bare Mo(110) surface, surface Mo atom (bonded to 10 Mo, and to Ni of the adsorbate; level with the adsorbate-free surface's top heavy atom) beside intact adsorbed NiCp2, coverage 0.89 per nm² by RPBE ΔSCF on r2SCAN+rVV10 geometries (remark: its lab check passed, but had no case like this; partly dissociated, with a bond stretched by over 18%; at best metastable, as a reacted form is lower) → core-level Mo 3d5/2 binding energy (from the Fermi level, calibrated to one measured line) 227.69 eV, core-level Mo 3d5/2 binding-energy shift (relative to the substrate's own line) -0.21 eV
bare Ni(111) surface, Mo atom (in ClMoO2; bonded to 2 O and Cl, and to Ni of the surface) of the adsorbed product of the step MoO2Cl2 → MoO2Cl* + Cl*, coverage 1.20 per nm² by r2SCAN ΔSCF on r2SCAN+rVV10 geometries (remark: its lab check passed, but had no case like this; its calibration, in a metal, may not carry over; the product may have lower forms; less sure for a transition metal in a compound) → core-level Mo 3d5/2 binding energy (from the Fermi level, calibrated to one measured line) 229.51 eV
bare Rh(111), Mo atom (in Cl2MoO; bonded to O and 2 Cl, and to 2 Rh of the surface) of reacted MoOCl4 (split into Cl2MoO (on Rh) and 2 × Cl (on Rh)), coverage 1.01 per nm² by r2SCAN ΔSCF on r2SCAN+rVV10 geometries (remark: its lab check passed, but had no case like this; its calibration, in a metal, may not carry over; other products may be lower; less sure for a transition metal in a compound) → core-level Mo 3d5/2 binding energy (from the Fermi level, calibrated to one measured line) 229.32 eV
bare Cu(111) surface, Mo atom (in Cl3Mo; bonded to 3 Cl, and to 4 Cu of the surface) of the adsorbed product of the step MoCl4* → MoCl3* + Cl* (earlier: MoCl5 dissociates at its bond to Cl), coverage 1.14 per nm² by PBEsol ΔSCF on r2SCAN+rVV10 geometries (remark: its lab check passed, but had no case like this; its calibration, in a metal, may not carry over; the product may have lower forms; about the mean of a spin-split line; less sure for a transition metal in a compound) → core-level Mo 3d5/2 binding energy (from the Fermi level, calibrated to one measured line) 228.03 eV
am-InGaZnO4 with a surface OH concentration of 6.9 per nm², Mo atom (in a molecule with no bond to the surface; bonded to 6 C) of intact adsorbed Mo(CO)6, coverage 0.86 per nm² by r2SCAN ΔSCF on r2SCAN+rVV10 geometries (remark: its lab check passed, but had no case like this; one small patch, and a learned potential made the glass; the surface is metastable, as it has a lower form; its calibration, in a metal, may not carry over; less sure for a transition metal in a compound) → core-level Mo 3d5/2 binding energy (from the vacuum level of the adsorbate-free surface, calibrated to one measured line) 233.68 eV
Mo(110)/m-HfO2(010)/Mo(110) stack with 5.6 extra O atoms per nm², Mo atom (bonded to 1 O at 2.15 Å and 10 Mo at 2.56 to 3.19 Å; 2.2 Å from the defect's centre; in the electrode's outer plane) at an O vacancy (1.7 Å into the monoclinic HfO2(010) from the electrode's outer plane) in a stack by PBEsol ΔSCF on r2SCAN geometries (remark: atoms' shifts narrowly missed their lab check; one small model of the interface) → core-level Mo 3d5/2 binding energy (from the Fermi level, calibrated to one measured line) 227.97 eV, core-level Mo 3d binding-energy shift (relative to the mean line inside the electrode without the defect) -0.21 eV, initial-state part of the Mo 3d shift (relative to the mean line inside the electrode without the defect) -0.09 eV, final-state (screening) part of the Mo 3d shift (relative to the mean line inside the electrode without the defect) -0.12 eV
sandwich of non-crystalline SiO2 between molybdenum (110) slabs enriched in oxygen by 1.8 atoms per nm², Mo atom (bonded to 1 C at 2.20 Å, 1 Si at 2.58 Å and 8 Mo at 2.58 to 3.19 Å; bonded to the added C; in the electrode's outer plane) at C on O's site (1.4 Å outside the electrode's outer plane) in a stack by r2SCAN ΔSCF (remark: atoms' shifts narrowly missed their lab check; one small model of the interface; the stack has a lower, rebuilt form) → core-level Mo 3d5/2 binding energy (from the Fermi level, calibrated to one measured line) 227.77 eV, core-level Mo 3d binding-energy shift (relative to the mean line inside the electrode without the defect) -0.30 eV